{"formula": "rock-salt SnP", "sg": "Fm-3m", "xc": "r²SCAN", "net moment [μB per atom]": 0.00}
{"formula": "Sm3Mg4Ga4", "sg": "Immm", "xc": "r²SCAN", "remark": "4f moments left out", "net moment [μB per atom]": 0.00}
{"formula": "TiOF2", "sg": "P4/mmm", "xc": "r²SCAN", "net moment [μB per atom]": 0.00}
{"formula": "Dy2Fe15Co2C", "sg": "C2/m", "xc": "r²SCAN", "remark": "4f moments left out", "net moment [μB per atom]": 2.08}